Simulation summary

| crystal | space group | expt. | theory | calculated E_g [eV] |
|---|---|---|---|---|
| SrCaFe₂O₅ | Cc | - | r2SCAN+U | 2.3 |
| vacancy-ordered double perovskite rubidium hexabromotitanate(IV) | - | - | DFT (PBE) | 1.5 |
| K4Na3Tl2Lu9O18 | C2/m | - | r2SCANh | 4.1 |
| Cs₂AgHgCl₆ | I4/mmm | - | r2SCAN+rVV10 | 0.2 |
| KZnN | P63/mmc | - | r2SCAN+rVV10 | 0.2 |
| CsKMnFe₄O₉ | Cmcm | - | r2SCANh | 2.3 |
| MgZn₂Se₃ | I4̄m2 | - | DFT (r2SCAN) | 2.2 |
| NaBaBi | P6̄2m | - | hybrid DFT (HSE06) | 0.9 |
| TlScSe2 | R-3m | - | hybrid DFT (HSE06) | 1.0 |
| MgAs₄ | P4₁2₁2 | - | hybrid DFT (HSE06) | 1.5 |
| LuSBr | P4/nmm | - | DD-r2SCANH with spin-orbit coupling | 1.4 |
| Ga₄SiSe₂ | R3m | - | DFT (PBE) | 0.0 |
| TeO2 | P-3 | TeO2 (P41212): optical gap 3.5 eV | hybrid DFT (HSE06) | 1.5 |
| K₃AlSb₂ | Ibam | - | DFT (PBE) | 0.8 |
| barium manganese fluoride | Cmc2₁ | - | r2SCAN+U | 4.2 |
| KZnScTe₃ | Cmcm | - | DFT (r2SCAN) | 1.3 |